With r²SCAN, we obtain for BeAl2SiN4 (space group I-42m) a largest linear electro-optic coefficient of 0.70 pm/V, a maximum n³r of 6.19 pm/V and a max. EO figure of merit n³r/εr (εr parallel to the field) of 0.71 pm/V. Calculations on α-eucryptite (LiAlSiO₄) (space group R3) with r²SCAN yield a largest linear electro-optic coefficient of 0.03 pm/V, a maximum n³r of 0.13 pm/V and a max. EO figure of merit n³r/εr (εr parallel to the field) of 0.02 pm/V. Calculations on cubic Ca₄Al₆O₁₂Te (space group I-43m) with r²SCAN yield a largest linear electro-optic coefficient of 0.20 pm/V and a maximum n³r of 1.01 pm/V. Calculations on tetragonal AlPO₄ (space group I-4) with r²SCAN yield a largest linear electro-optic coefficient of 0.57 pm/V, a maximum n³r of 1.73 pm/V and a max. EO figure of merit n³r/εr (εr parallel to the field) of 0.47 pm/V. With r²SCAN, we obtain for CuAlSeS (space group Cc) a largest linear electro-optic coefficient of 0.81 pm/V, a maximum n³r of 13.6 pm/V and a max. EO figure of merit n³r/εr (εr parallel to the field) of 1.58 pm/V. Calculations on CuAlTeS (space group I212121) with r²SCAN yield a largest linear electro-optic coefficient of 0.68 pm/V, a maximum n³r of 13.8 pm/V and a max. EO figure of merit n³r/εr (εr parallel to the field) of 1.52 pm/V. With r²SCAN, we obtain for cubic Nb₃Sb₂Te₅ (space group I-43m) a largest linear electro-optic coefficient of 0.03 pm/V, a maximum n³r of 3.03 pm/V and a max. EO figure of merit n³r/εr (εr parallel to the field) of 0.13 pm/V. Calculations on tetragonal Sm₂Be₂GeO₇ (space group P-42₁m) with r²SCAN yield a largest linear electro-optic coefficient of 0.11 pm/V, a maximum n³r of 0.82 pm/V and a max. EO figure of merit n³r/εr (εr parallel to the field) of 0.09 pm/V. With r²SCAN, we obtain for tetragonal silver copper aluminum selenide AgCuAl₂Se₄ (space group I-42m) a largest linear electro-optic coefficient of 0.17 pm/V, a maximum n³r of 2.82 pm/V and a max. EO figure of merit n³r/εr (εr parallel to the field) of 0.34 pm/V. With r²SCAN, we obtain for chalcopyrite BeGeN₂ a largest linear electro-optic coefficient of 0.13 pm/V, a maximum n³r of 1.38 pm/V and a max. EO figure of merit n³r/εr (εr parallel to the field) of 0.15 pm/V. Calculations on tetragonal MgGa₂GeN₄ (space group I-42m) with r²SCAN yield a largest linear electro-optic coefficient of 0.07 pm/V, a maximum n³r of 0.82 pm/V and a max. EO figure of merit n³r/εr (εr parallel to the field) of 0.09 pm/V. With r²SCAN, we obtain for zinc-blende BeTe a largest linear electro-optic coefficient of 0.09 pm/V, a maximum n³r of 1.62 pm/V and a max. EO figure of merit n³r/εr (εr parallel to the field) of 0.20 pm/V.